compound; space group; system; theory; remark; result
CoCu2Al3; #156; -; PBEsol+DMFT; -; "maximum PM-phase persistent d-shell moment 0.330 Bohr magnetons; largest unscreened (instantaneous) d-shell local moment 1.389 Bohr magnetons; mass enhancement m*/m 1.415"
Ba2CaFeO6; #225; -; PBEsol+DMFT; -; "maximum PM-phase persistent d-shell moment 2.662 Bohr magnetons; largest unscreened (instantaneous) d-shell local moment 2.966 Bohr magnetons"
Fe2CoNi3; P-3m1; (10-10) surface, 4.3 Å film; PBEsol+DMFT; -; "maximum PM-phase persistent d-shell moment 2.601 Bohr magnetons; largest unscreened (instantaneous) d-shell local moment 2.782 Bohr magnetons"
MnPt14Pd; P4/mmm; neutral Pt vacancy (site 3 of 5), 32-atom cell; PBEsol+DMFT; -; "maximum PM-phase persistent d-shell moment 3.961 Bohr magnetons; largest unscreened (instantaneous) d-shell local moment 4.060 Bohr magnetons"
4H-SiC; -; titanium substitutional on silicon (site 1 of 2), 6.25% Ti; PBEsol+DMFT; -; "maximum PM-phase persistent d-shell moment 0.000 Bohr magnetons; largest unscreened (instantaneous) d-shell local moment 1.419 Bohr magnetons"
MnAl; #123; platinum substitutional on aluminum, 1 in 16; PBEsol+DMFT; -; "maximum PM-phase persistent d-shell moment 2.477 Bohr magnetons; largest unscreened (instantaneous) d-shell local moment 2.905 Bohr magnetons"
WRh5; #189; -; PBEsol+DMFT; -; "maximum PM-phase persistent d-shell moment 0.108 Bohr magnetons; largest unscreened (instantaneous) d-shell local moment 1.292 Bohr magnetons"
CaMnF6; #225; gallium substitutional on manganese, 1 in 4; PBEsol+DMFT; -; "maximum PM-phase persistent d-shell moment 2.944 Bohr magnetons; largest unscreened (instantaneous) d-shell local moment 3.114 Bohr magnetons"
ZrFe4Ge2; P42/mnm; -; PBEsol+DMFT; -; "maximum PM-phase persistent d-shell moment 0.749 Bohr magnetons; largest unscreened (instantaneous) d-shell local moment 1.906 Bohr magnetons; mass enhancement m*/m 2.022"
MnIrSi2; #12; -; PBEsol+DMFT; -; "maximum PM-phase persistent d-shell moment 0.069 Bohr magnetons; largest unscreened (instantaneous) d-shell local moment 1.738 Bohr magnetons; mass enhancement m*/m 1.145"
Fe8Co4Si3Ge; #215; -; PBEsol+DMFT; -; "maximum PM-phase persistent d-shell moment 2.428 Bohr magnetons; largest unscreened (instantaneous) d-shell local moment 2.665 Bohr magnetons"
Mn2Ni3Cu3; #155; -; PBEsol+DMFT; -; "maximum PM-phase persistent d-shell moment 3.561 Bohr magnetons; largest unscreened (instantaneous) d-shell local moment 3.706 Bohr magnetons"
hexagonal perovskite CsVCl3; -; (11-20) facet, 7.2 Å film; PBEsol+DMFT; not the ground state; "maximum PM-phase persistent d-shell moment 2.950 Bohr magnetons; largest unscreened (instantaneous) d-shell local moment 3.026 Bohr magnetons"
BaMnRhP2; #22; -; PBEsol+DMFT; -; "maximum PM-phase persistent d-shell moment 0.603 Bohr magnetons; largest unscreened (instantaneous) d-shell local moment 2.064 Bohr magnetons; mass enhancement m*/m 1.477"
Mn9Si2Ge; #164; -; PBEsol+DMFT; -; "maximum PM-phase persistent d-shell moment 2.536 Bohr magnetons; largest unscreened (instantaneous) d-shell local moment 3.006 Bohr magnetons"
HfZrVS6; #146; neutral vacant zirconium site, 36-atom cell; PBEsol+DMFT; -; "maximum PM-phase persistent d-shell moment 0.114 Bohr magnetons; largest unscreened (instantaneous) d-shell local moment 1.723 Bohr magnetons"